First-principles data

## NiCoSi [P-62m, No. 189]
GGA-PBE results
rigidity modulus: 84 GPa
Young's modulus of elasticity: 223 GPa

## HfCo2Si2 [I4/mmm]
GGA-PBE results
rigidity modulus: 108 GPa
Young's modulus of elasticity: 272 GPa

## Zn3Ta [Pm-3m, No. 221], compare: unasked
GGA-PBEsol results
V0 (PBEsol): 14.46 Å^3/atom
E_f (PBEsol): -0.090 eV atom⁻¹

## TiIn2Br6 [P4/mnc, No. 128]
r2SCAN meta-GGA results
density ρ: 4.55 g cm⁻³
decomposition energy (negative if stable): 22 meV per atom
cohesive energy: 3.05 eV atom⁻¹

## Ni2Sr2GeN [Immm, No. 71]
r2SCAN meta-GGA results
density ρ: 5.49 g cm⁻³
decomposition energy (negative if stable): 2 meV per atom
cohesive energy: 4.19 eV atom⁻¹
D(EF): 0.49 per eV per atom

## BeGeN2 [Pna21]
r2SCAN meta-GGA results
net spin moment: 0.0 Bohr magnetons per atom

## K3AuC2N2 [P-3m1, No. 164]
r2SCAN meta-GGA results
computed E_gap: 2.9 eV

## K4PtTe2 [R-3m]
r2SCAN+rVV10 results
enthalpy of formation: -0.9 eV atom⁻¹

## CrCuSe2 [R3m, No. 160]
r2SCAN meta-GGA results
net spin moment: 0.8 Bohr magnetons per atom

## AgK2AsSe4 [I-42m, No. 121]
r2SCAN+rVV10 results
average volume per atom: 27 Å^3/atom

## AgAsTeO6 [R3, No. 146]
HSE06 hybrid DFT results
computed minimum vertical gap between the valence and conduction bands: 2.55 eV

## Cs2CdGe [P63/mmc]
r2SCAN meta-GGA results
average volume per atom: 55 Å^3/atom